compound; case; theory; remark; Ir 4f7/2 core-level binding energy (CLBE, Fermi-level reference, aligned to one measured peak) [eV]; EB(Ir 4f7/2) − EB(substrate Ir 4f7/2) [eV]
clean (111) surface of iridium; "surface Ir atom (bonded to 9 Ir, and to Xe of the adsorbate; level with the adsorbate-free surface's top heavy atom) beside reacted XeF2 (split into Xe (on Ir) and 2 × F (on Ir)), coverage 0.98 per nm²"; RPBE ΔSCF on r2SCAN+rVV10 geometries; "its lab check passed, but had no case like this; other products may be lower"; 60.36; -0.45